* Sb2PoSe2 (space group R3m): r²SCAN+rVV10 number of 5s electrons per antimony atom in filled states 1.9, occupied Sb 5s band center relative to the valence band maximum -8.64 eV, number of 5p electrons per antimony atom in filled states 2.6, number of 6p electrons per polonium atom in filled states 4.0, occupied Po 6p band center relative to the valence band maximum -2.65 eV, number of 4p electrons per selenium atom in filled states 4.5
* BiUTiO6 (space group P-31c): r²SCAN+U volume 14.0 Å^3/atom
* HfIrGa2 (space group Cmcm): r²SCAN mean Hf Bader volume 14.2 Å^3, mean Ir Bader volume 22.5 Å^3, mean Ga Bader volume 14.4 Å^3
* Ni2ZnGe2 (space group P-3m1): r²SCAN mean Ni Bader volume 12.2 Å^3, mean Zn Bader volume 12.3 Å^3, mean Ge Bader volume 16.0 Å^3
* C9H10NO12Pr (space group P-1): r²SCAN+rVV10 C45 2.6 GPa, C46 -2.2 GPa, C56 4.7 GPa
* Zr3Ir2CuGa2Al (space group Amm2), iridium-193 Mössbauer spectra: r²SCAN δIS (Ir, rel. to Ir metal) 1.48 mm/s
* MnH2S2 (space group C2/m): r²SCAN+rVV10 a-axis hole effective mass 0.30 m_0, b-axis hole effective mass 0.58 m_0
* RbTbGeBr6 (space group P312): r²SCAN+rVV10 conduction-band effective mass parallel to the ab plane 1.4 m_0, electron m* (∥ c) 1.6 m_0